Computed values

Crystal & System & Method & Remark & Initial-state Zn 2p binding-energy shift from the perfect crystal (one atom 3.0 Å from the defect's centre, the lower in value of 2 sorts there) [eV] & Initial-state Zn 2p binding-energy shift from the perfect crystal (mean over 2 atoms 3.0 Å from the defect's centre, the higher in value of 2 sorts there) [eV] & Initial-state Zn 2p binding-energy shift from the perfect crystal (one atom 3.1 Å from the defect's centre) [eV] & Initial-state Zn 2p binding-energy shift from the perfect crystal (mean over 3 atoms 3.3 Å from the defect's centre) [eV] & Initial-state Zn 2p binding-energy shift from the perfect crystal (mean over 2 atoms 3.7 Å from the defect's centre) [eV] & Initial-state Zn 2p binding-energy shift from the perfect crystal (mean over 2 atoms 3.9 Å from the defect's centre) [eV] \\
\hline
zincite (zinc oxide) & lithium–vacancy complex ($\mathrm{Li_{Zn}}$–$\mathrm{V_{O}}$), net charge +1 e & r²SCAN & such values missed their lab check, which had only other elements & 0.30 & 1.60 & 1.37 & 0.16 & 0.13 & 0.14 \\